Calculated properties

When the etch step (*O)2SiF2 + HCl(g) + NH3(g) → (*O)SiClF2 + *OH + NH3(g) (HCl breaking the Si-O back bond, with NH3 as the proton's relay) on α-quartz SiO2(0001) with a geminal silanol density of 9.7 nm⁻² (1.44 nm² supercell) is calculated with HSE06-D3(BJ)//r²SCAN+rVV10 (remark: not checked against measurements; a better way to the gas may need less), the E_des of the gaseous product is 0.53 eV.
When the etch step (*N)SiF3 + COF2(g) → *N(COF) + SiF4(g) (COF2 breaking the last Si-N back bond; once the site has reacted with 2 HF) on β-phase Si3N4 (0001) surface functionalized with fluorine at 6.0 atoms/nm² and NH at 6.0 groups/nm² (1.50 nm² supercell) is calculated with rev-vdW-DF2//r²SCAN+rVV10 (remark: not checked against measurements; a better way to the gas may need less), the E_des of the gaseous product is 0.27 eV.